DFT results

We ran DD-PBE0 on HSE06 geometries on the Hᵢ-Ta_Hf complex in ferroelectric orthorhombic hafnium(IV) oxide (charge -3, spin 1/2, about C1 symmetry) (remark: the electron may be partly the host's own) and found that its combined contribution of all hydrogen atoms to the net spin magnetisation is 0.07 electrons, its combined contribution of all hafnium atoms to the net spin magnetisation is 0.06 electrons, its combined contribution of all oxygen atoms to the net spin magnetisation is 0.23 electrons and its combined contribution of all tantalum atoms to the net spin magnetisation is 0.65 electrons.